[r²SCAN molecular dynamics] reconstructed bare monoclinic HfO2(001) with O then replaced by 2 F at 11.4 per nm², recoil ejection of HfF from the surface, 22.13 eV recoil along the outward surface normal applied to HfF as a unit, bridging ligands included, 3 Hf-O, 3 Hf-F and 1 F-Hf surface bonds, Hf 1.41 Å beneath the topmost atom, 1.06 nm² supercell, T = 0 K, single MD trajectory, fragment taken as the kicked atoms with any ligands carried along, less any that detached (remark: may be off, as the trajectory didn't conserve energy well): magnetic moment within the departing fragment's atomic spheres (at 117.57 fs) = 0.00 μB, magnetic moment within the departing fragment's atomic spheres (at 142.71 fs) = 0.00 μB, magnetic moment within the departing fragment's atomic spheres (at 169.12 fs) = 0.00 μB, magnetic moment within the departing fragment's atomic spheres (at 202.34 fs) = 0.00 μB, magnetic moment within the departing fragment's atomic spheres (at 242 fs) = 0.00 μB, magnetic moment within the departing fragment's atomic spheres (at 278.97 fs) = 0.00 μB